- amorphous mixed oxide of indium, gallium and zinc in the atomic proportions 1:3:6, O atom (bonded to 1 Ga and 3 Zn; 3.17 Å from the defect) at interstitial H (charge -1; as a hydroxyl; nearest metals Zn at 2.6 Å, Zn at 2.6 Å, Zn at 2.6 Å, Ga at 2.6 Å and Zn at 2.8 Å): HSE06 on r2SCAN geometries (remark: such values missed their lab check; a learned potential made the glass; it may ionize in a larger cell; metals trap two of the electrons, and in HSE06 such forms are almost never as stable as charge +1; includes a lasting rearrangement of the glass) ¹⁷O quadrupole coupling constant (C_Q) -2.72 MHz
- zinc-blende GaAs [F-43m], interstitial Fe, in its lowest form at each charge: DFT-HSE06 lowest eigenvalue of the elastic dipole tensor in charge state +2, with the Fermi level at the VBM (positive for lattice expansion) 7.5 eV, intermediate principal value of the elastic dipole tensor (positive = expansive) for charge state +2, Fermi level at the VBM 7.5 eV, P_max(q = +2, EF = E_VBM), largest eigenvalue of the elastic dipole tensor (positive = expansion) 8.1 eV
- pristine Ru(0001), C atom (bonded to 2 H, C and P) of intact adsorbed BuPO3H2, θ = 0.63 nm⁻²: r2SCAN ΔSCF on r2SCAN+rVV10 geometries (remark: not checked against measurements) core-level C 1s binding-energy shift (relative to C bonded to 2 H, C and P in gaseous BuPO3H2, after adding the adsorbate-free surface's work function) -0.78 eV, initial-state part of the C 1s shift (relative to C bonded to 2 H, C and P in gaseous BuPO3H2, after adding the adsorbate-free surface's work function) 1.29 eV, final-state (screening) part of the C 1s shift (relative to C bonded to 2 H, C and P in gaseous BuPO3H2, after adding the adsorbate-free surface's work function) -2.07 eV
- SiHCl3* dissociation to SiCl3* and H* on N(CH3)2-precovered (3.7 nm⁻²), Si-terminated C54-TiSi2(111), A = 1.36 nm²: r2SCAN+rVV10//rev-vdW-DF2 (remark: the same calculation in rev-vdW-DF2 missed its lab check on clean surfaces' barriers; the barrier may be too high, as the path starts above the reactants' lowest state; the layer rearranges into a higher form than its reference, and a lower one may exist; DFT didn't follow the whole path) reaction barrier measured from the adsorbed reactant 1.17 eV, saddle-point energy with respect to the gaseous reactant 0.76 eV
- dehydrated a-SiO2 surface carrying free OH groups (1.4 per nm²) alongside strained, exposed Si atoms, C atom (bonded to H, 2 C and Ru; one of 9 alike) of intact adsorbed (benzene)(1,3-cyclohexadiene)ruthenium, θ = 0.69 nm⁻²: HSE06 ΔSCF on r2SCAN+rVV10 geometries (remark: its lab check passed, but had no case like this; one small patch, and a learned potential made the glass; the surface is metastable, as it has a lower form) C 1s binding energy (referenced to the vacuum level of the adsorbate-free surface, calibrated to one measured line) 292.37 eV
- amorphous Ga-Zn oxide (Ga:Zn = 1:1), Ga atom (bonded to 4 O; 3.83 Å from the defect) at interstitial H (charge -1; as H on metal; nearest metals Zn at 1.7 Å, Zn at 1.8 Å, Zn at 2.3 Å, Zn at 2.4 Å and Zn at 2.7 Å): DFT-r2SCAN (remark: not checked against measurements; a learned potential made the glass; usually not the lowest form at this charge; includes a lasting rearrangement of the glass; without the cell's charged background, about 0.2 eV higher per unit of positive charge; with the core hole its sign may differ) Ga 1s BE shift (initial state only) vs. mean Ga BE of the defect-free film 0.08 eV, Ga 1s binding energy shift in the initial-state approximation, relative to the same atom without the defect 0.05 eV
- β-Si3N4(0001) with respective NH2 and NH surface densities of 6.0 and 6.0 nm⁻², reaction Al-N-H* + Ti(NMe2)4 → Al-N-Ti(NMe2)3* + HNMe2 (next cycle's ligand exchange; following N-H* + AlMe3 → N-AlMe2* + CH4 and then N-AlMe2* + NH3 → N-AlMe(NH2)* + CH4 and then N-AlMe(NH2)* + NH3 → N-Al(NH2)2* + CH4; the grafted Al is bonded to one N and two NH2 of the surface), simulation cell of area 1.50 nm²: r2SCAN+rVV10 (remark: charges from the smooth valence density) net Bader charge of the reacting H at the TS 0.47 e, net Bader charge of the reacting Ti at the TS 2.13 e
- monoclinic ZrO2 [P21/c], Ti on Zr's site next to interstitial O, in its lowest form at each charge: DD-r2SCAN (remark: the supercell may bias an open shell's anisotropy; not checked against measurements) sensitivity of the defect formation energy to biaxial tensile strain in the (001) plane, charge state +1, electron chemical potential at the VBM 114 meV/%, linear coefficient of E_f(ε) for uniaxial stress in the [100] direction, ε > 0 in tension, charge state +1, εF at the VBM -2 meV/%
- Si(100)-(2×1) passivated with one F per dimer atom (two per dimer), etch step (*Si)2(*SiF)SiF + Cl(g) → (*Si)2SiClF + *SiF• (Cl• breaking the Si-Si dimer bond), cell area 1.18 nm²: RPBE//r2SCAN+rVV10 (remark: not checked against measurements; without the halogen atom's spin-orbit coupling) reaction energy from the separated reactants to the product -1.69 eV
- bare AlN(10-10), I atom (bonded to Si) of intact adsorbed SiH2I2, coverage 1.08 per nm²: r2SCAN on r2SCAN+rVV10 geometries (remark: at best metastable, as a reacted form is lower) net Bader charge of the iodine atom in the ground state -0.53 e, net Bader charge of the core-ionized iodine atom, core-hole charge included 0.10 e, extra electrons in the adsorbate's Bader volumes with the core hole relative to the ground state (overestimate of charge transfer) 0.21
- GaAlSb2 [P-4m2], interstitial Cl, an ordered alloy, with the pure elements as reservoirs: rev-vdW-DF2 with HSE06 band edges (remark: a lower state may be missing; not checked against measurements) formation energy with the Fermi level at midgap 0.28 eV, stable charge state q at midgap EF -1 e
- amorphous mixed oxide of indium, gallium and zinc in the atomic proportions 3:2:1, Zn atom (bonded to 4 O; 3.05 Å from the defect) at an O vacancy (charge 0; the missing O was bonded to 2 In, 1 Ga and 1 Zn; nearest metals Ga at 1.5 Å, In at 2.1 Å, In at 2.6 Å, Zn at 2.9 Å and Zn at 3.0 Å): DFT-r2SCAN (remark: such values missed their lab check; a learned potential made the glass) ⁶⁷Zn quadrupolar coupling constant C_Q 30.5 MHz, ηQ 0.62